According to vdW-DF2, N2 adsorbed on Ir(111), with a quarter layer of O in fcc hollows (2×2) (coverage 0.98 per nm², intact) has a shortest adsorbate–surface N–Ir distance of 2.02 Å.